Calculated properties

monoclinic ZrTiS6 (Pm)
functional: DFT (LDA)
enthalpy of mixing ΔH_mix from the P21/m end members ZrS3 and TiS3: 16.78 meV per atom
ω_max(Γ) of the simulation cell: 531.3 cm-1